With HSE03, we obtain for the point defect V(O)^0 (next to 4 Bi) in BaBi4O6Cl2 [I4/mmm, No. 139] (26-atom host supercell) a DOS within ~0.4 eV of E_F of 0.040 states/eV per atom.

Calculations on the point defect Nb(Mo) (site 2 of 4) in ordered W0.375Mo0.625 [P4mm, No. 99] (1 out of 20) with DFT-PBEsol yield a DOS within ~0.4 eV of E_F of 0.580 states/eV per atom.

With DFT (r2SCAN), we obtain for the point defect K(Cs) in CsTcCl6 [R-3m, No. 166] (1 out of 4) (remark: doubtful: the average over energy may be far from the value at the Fermi level itself, and can even change the other way) a DOS within ~0.4 eV of E_F of 0.898 states/eV per atom.

With DFT (LDA), we obtain for the point defect Bi(Te) (site 2 of 4) in a sheet of TaMoTe4 (1 out of 24) a DOS within ~0.4 eV of E_F of 0.441 states/eV per atom.

With DFT (r2SCAN), we obtain for the point defect Li(Ga) in Hf2TiGa2 [P4/mbm, No. 127] (1 out of 12) a DOS within ~0.4 eV of E_F of 0.608 states/eV per atom, a spin polarisation near the Fermi level of 5.64 %, a total magnetic moment per cell of 13.54 μ_B and a maximum site-projected spin moment of 1.290 μ_B.

Calculations on the point defect Ag(Au) (next to 9 Au and 3 Cu) in Au5Cu [P-62m, No. 189] (1 out of 30) with DFT (LDA) yield a DOS within ~0.4 eV of E_F of 0.285 states/eV per atom.

With AM05, we obtain for a neutral O interstitial in Sc2Se [P-3m1] (27-atom cell) a DOS within ~0.4 eV of E_F of 0.998 states/eV per atom.

With DFT-PBEsol, we obtain for the point defect Zr(Ca) in CaMgY2 [P4mm, No. 99] (1 out of 8) a DOS within ~0.4 eV of E_F of 1.272 states/eV per atom.

With r2SCAN+SOC, we obtain for the point defect S(Te) (site 1 of 3) in a sheet of Ta2Te3 (1 out of 18) a DOS within ~0.4 eV of E_F of 0.334 states/eV per atom.

Calculations on the point defect V(Nb)^0 in ordered Ta1.5Nb0.5CN [P-6m2, No. 187] (32-atom host supercell) with hybrid DFT (HSE06) yield a DOS within ~0.4 eV of E_F of 0.320 states/eV per atom.

With hybrid DFT (HSE06), we obtain for the point defect C(i)^0 in Pd3Ni5Ge4 [Pm, No. 6] (24-atom host supercell) a DOS within ~0.4 eV of E_F of 0.323 states/eV per atom.

Calculations on Pd9Te16N2 [R3m] (far pair) with DFT (r2SCAN) yield a DOS within ~0.4 eV of E_F of 0.509 states/eV per atom and a defect–defect interaction energy (negative if attractive) of -0.101 eV.

Calculations on the point defect V(Ir)^0 in WMoRuIr [Pmmm, No. 47] (32-atom host supercell) with SG4 yield a DOS within ~0.4 eV of E_F of 0.787 states/eV per atom.

Calculations on the point defect Zn(Al) (next to 4 Al, 2 Nb and 6 Ti) in Ti5NbAl6 [Immm, No. 71] (1 out of 18) with DFT (LDA) yield a DOS within ~0.4 eV of E_F of 0.824 states/eV per atom.

Calculations on the point defect In(Sn) in Au7Ag3Sn2 [P2/m, No. 10] (1 out of 4) with DFT (r2SCAN) yield a DOS within ~0.4 eV of E_F of 0.330 states/eV per atom.

With DFT (r2SCAN), we obtain for Fe5PtPd4 [P4/mmm, No. 123] a DOS within ~0.4 eV of E_F of 0.638 states/eV per atom, a spin polarisation near the Fermi level of -61.20 % and a maximum site-projected spin moment of 3.279 μ_B.